Simulation summary

r2SCAN+rVV10 gives Si(100)-(2×1) with one Br on each dimer atom and adsorbed SiCl4 (coverage 0.85 × 10¹⁴ cm⁻², molecular state) (remark: not checked against measurements) a binding energy to the surface (negative if bound) of -0.31 eV. RPBE-D3//r2SCAN+rVV10 gives SiH3Me adsorbed on α-cristobalite SiO2(101) with 4.9 single silanols per nm² (coverage 0.61 × 10¹⁴ cm⁻², molecular state) (remark: the same calculation in r2SCAN+rVV10 missed its lab check) a binding energy to the surface (negative if bound) of -0.29 eV.